DFT results

Mg-Y-Pt compound MgYPt2 (P4/mmm, no. 123) by PBEsol (remark: without LO-TO splitting) → highest zone-center phonon frequency 330 cm-1
fluorite-type nickel disilicide, Na_Ni, 1 out of 8 by rMS-RPBEl → substitution energy 5.0 eV